[HSE06 ΔSCF on r2SCAN+rVV10 geometries] gaseous tetraisopropoxohafnium (Hf(OiPr)4), C atom (bonded to 3 H and C; one of 8 alike), one molecule in free space (remark: its lab check passed, but lacked some of these elements): C 1s BE (vs. E_vac, one-point calibration to experiment) = 290.19 eV, C 1s CLS relative to C coordinated to 4 H in an isolated CH4 molecule = -0.65 eV
[GGA-PBEsol] HfO2 in the polar orthorhombic Pca2_1 structure with W replacing 6.25% of the cations and 3.12% of the cation sites left empty for charge compensation, σ = 0, Hf29W2O64 SQS (one configuration), monodomain, direction 1 = longest axis, direction 3 = +P defined from the fluorite structure (remark: not checked against measurements): elastic stiffness C11 = 339 GPa, elastic stiffness C22 = 356 GPa, elastic stiffness C33 = 347 GPa, elastic stiffness C23 = 117 GPa, elastic stiffness C13 = 99 GPa, elastic stiffness C12 = 131 GPa